single Co adatom on monolayer h-BN under 3% of biaxial tension by transition-state theory on rev-vdW-DF2 with r²SCAN+rVV10's prefactor (remark: the same calculation in r2SCAN+rVV10 missed its lab check on barriers; a closer site of lower spin may have been missed) => rate per path of hopping in the easiest direction (25 °C) 1.9e+10 s⁻¹, rate per path of hopping in the easiest direction (100 °C) 5.5e+10 s⁻¹
amorphous mixed oxide of indium, gallium and zinc in the atomic proportions 10:1:1, H atom (neighbours In at 1.79 Å (which has 4 O); nearest O at 2.51 and 2.52 Å) at interstitial H (charge -1; as H on metal; nearest metals In at 1.8 Å, Ga at 2.3 Å, In at 2.9 Å, In at 2.9 Å and In at 3.7 Å) by r²SCAN (remark: such values missed their lab check, which had only other elements; a learned potential made the glass; usually not the lowest form at this charge) => quadrupole coupling C_Q of ²H 0.054 MHz, field-gradient asymmetry η 0.11
amorphous In-Ga oxide (In:Ga = 1:2), Ga atom (bonded to 5 O; 3.90 Å from the defect) at an O vacancy (charge 0; the missing O was bonded to 2 In and 1 Ga; nearest metals Ga at 1.6 Å, In at 1.7 Å, In at 2.7 Å, In at 2.9 Å and Ga at 3.4 Å) by HSE06 on r²SCAN geometries (remark: such values missed their lab check; a learned potential made the glass) => quadrupole coupling C_Q of ⁷¹Ga 19.5 MHz
the gas-phase dissociative ionization e⁻ + Hf(NiPr2)(OMe)3 → Hf(OMe)3⁺ + NiPr2 + 2 e⁻ by r²SCAN-D4//ωB97X-D3(BJ) (remark: not checked against measurements) => thermochemical threshold energy at 0 K 9.69 eV
an In dangling bond (backed by two As and one O) near the interface of HfO2 on In-terminated InAs(001), 0.3 Å into the InAs from interface 1, the upper cation-terminated (001) face of InAs against HfO2, total charge +1, reaction: In-H → bare In + H in a nearby bond by HSE06 + transition-state theory with a kT/h prefactor (remark: one path at one site in one model; the bonds that change differ from those named; an end point may not be fully relaxed; not checked against measurements) => log10 of the zero-point-corrected reverse rate per second (at 125 °C) 9.1, log10 of the zero-point-corrected reverse rate per second (at 400 °C) 10.9
GaP, silicon–silicon defect pair (Si_Ga–Si_Ga), charge +1, C2v symmetry, atom: one of the defect's two Si, with 4 P as neighbours by r²SCAN (remark: a nearby empty level may soften the modes too much) => single-atom (Einstein) wavenumber (stiffest axis, with all other atoms held) 358 cm-1, single-atom (Einstein) wavenumber (middle axis, with all other atoms held) 350 cm-1, single-atom (Einstein) wavenumber (softest axis, with all other atoms held) 302 cm-1
wurtzite GaN [P63mc], Cd on Ga's site next to Mn on Ga's site, charge -1, spin 2, about Cs symmetry, nucleus: Ga with 4 N at 1.95 Å, 3.18 Å from the atom with the most spin, mean of 2 alike by DD-PBE0 on HSE06 geometries (remark: the sign means little, as η is near 1) => quadrupole coupling eQVzz/h of ⁶⁹Ga -1.58 MHz
clean Mo(110) surface, surface Mo atom (bonded to 10 Mo, and to F of the adsorbate; 0.1 Å above the adsorbate-free surface's top heavy atom; one of 4 alike) beside intact adsorbed TaF5, adsorbate coverage of 0.89 per nm² by PBEsol ΔSCF on r²SCAN+rVV10 geometries (remark: its lab check passed, but had no case like this; partly dissociated, with a bond stretched by over 18%) => core-level Mo 3d5/2 binding energy (from the Fermi level, calibrated to one measured line) 227.83 eV, core-level Mo 3d5/2 binding-energy shift (relative to the substrate's own line) -0.07 eV
gaseous PtCl3, name: platinum trichloride by G0W0@ωB97X-D3(BJ)//ωB97X-D3(BJ) (remark: not checked against measurements) => binding energy of occupied level 19 (counted from the highest, with levels of like energy grouped) 25.7 eV
RhAl [Pm-3m], interstitial Br, most stable site, Br next to 2 Al and 4 Rh, Br taken from HBr with release of H2 by r²SCAN+rVV10 on rescaled r²SCAN geometries (remark: not checked against measurements; the small cell strains the interstitial, raising its energy) => solution energy (without zero-point energy) 9.97 eV, solution energy (with zero-point energy from r2SCAN) 9.99 eV
a free-standing (111) film of 6 cation layers cut from polar orthorhombic (Pca21) Hf0.5Zr0.5O2, polar axis c, Hf and Zr in alternate planes, with 1 × (OH⁻ added on the positive face and H⁺ added on the negative face), doped with 2 N for O and 1 O vacancy per 45 Å² cell, dopants in the outermost cation layer at the polarization's negative face by r²SCAN+rVV10 (remark: not checked against measurements; includes a lasting rearrangement of the host) => solution energy (taking up NH3 and giving off H2O) 2.437 eV per N
Si, platinum–tin defect pair (Pt_Si–Sn_Si), charge -1, spin 1/2, about C1 symmetry, nucleus: Si with 4 Si at 2.35 to 2.37 Å, 3.86 Å from the atom with the most spin by r²SCAN on HSE06 geometries (remark: sensitive to the k-mesh) => net spin on the atom (in its Voronoi cell) 0.035 electrons